Q: What does r2SCAN give for As substituting for O in cubic ReO3 in Pm-3m (1 in 24)?
A: The N(E) within ~0.4 eV of E_F is 0.260 states/eV per atom.

Task: estimate the vdW-DF2 result for the point defect Ca_{Ba} (4-fold site) in tetragonal ordered Ba₂.₅Sr₀.₅Mg₂ in P4/mmm (substituted fraction x = 1/20).
Answer: N(E) within ~0.4 eV of E_F 1.108 states/eV per atom

Q: What does HSE06 give for the point defect Sn_{In} in trigonal Al₅InN₅As in P3m1 (substituted fraction x = 1/4)?
A: The N(E) within ~0.4 eV of E_F is 0.060 states/eV per atom.

Task: estimate the HSE06+D3(BJ) result for a neutral S vacancy (site 1 of 3) in TaSnS3Se in P3m1 (24-atom cell).
Answer: N(E) within ~0.4 eV of E_F 0.124 states/eV per atom